We ran DFT (PBEsol) on the (001) surface of Au6Ag (space group C2/m) (12.7 Å film) (remark: doubtful: the k-mesh, or the interpolation on it, may be too coarse) and found that its density of states within about 0.2 eV of the Fermi level is 0.296 states/eV per atom. When TaNbSe8 (space group P422, #89) is calculated with DFT (PBE), the density of states within about 0.2 eV of the Fermi level is 0.241 states/eV per atom. When the (110) face of ZrTiSi4 (space group F222, #22) (film 8.6 angstroms in thickness) is calculated with DFT (LDA), the density of states within about 0.2 eV of the Fermi level is 0.654 states/eV per atom. We ran DFT (PBEsol) on the (100) face of WMo2 (space group Fmmm, #69) (film 4.7 angstroms in thickness) and found that its work function is 4.15 eV. When a neutral Zn monovacancy (site 3 of 5) in Mg2Zn5O7 (space group R3m, #160) (simulation box of 42 atoms) is calculated with DFT (PBEsol) (remark: doubtful: the moment doesn't fit the electron count, so bands are partly filled on this k-mesh), the net spin moment of the cell is 1.75 μB and the largest spin moment on one atom is 0.304 μB. We ran DFT (r2SCAN) on K2AlInTe4 (space group I-42m, #121) (remark: doubtful: it includes the strain energy of another functional's geometry) and found that its formation energy is -0.92 eV/atom. When the (001) face of PdCu3As2 (space group P-4m2, #115) (film 17.7 angstroms in thickness) is calculated with DFT (LDA), the work function is 5.02 eV. We ran DFT (PBE) on the (11-20) face of K2NaCl3 (space group P-3m1, #164) (film 8.6 angstroms in thickness) and found that its ionization energy is 5.98 eV.